Task: estimate the GGA-PBEsol result for the band of the torsion of OH bonded to Si (one mode per cell) at the reacting site after the step O-H* + SiMe3(OEt) → O-SiMe2(OEt)* + CH4 on α-cristobalite SiO2(101) with 4.9 single silanols per nm² (1.6 nm² cell) (remark: such values missed their lab check in r2SCAN+rVV10; the product may have lower forms; less sure, as it couples to atoms that were held).
Answer: band position (harmonic approximation) 625 cm-1

Q: What does r2SCAN+rVV10 give for the band of the Mo-Cl stretch of Cl bonded to Mo (mixed with the skeletal bend at Mo bonded to Cl and three O; one mode per cell) at the reacting site before the step O-H* + O-MoO2Cl* → (O)2MoO2* + HCl (earlier: MoO2Cl2 binds at O-H and loses Cl as HCl) on OH/H-terminated Si(100)-(2×1) (one of each per dimer, all OH on the same side of the dimer row) (cell area 1.2 nm²)?
A: The band position (harmonic approximation) is 449 cm-1 and the harmonic vibrational frequency upon H-to-D isotopic substitution is 456 cm-1.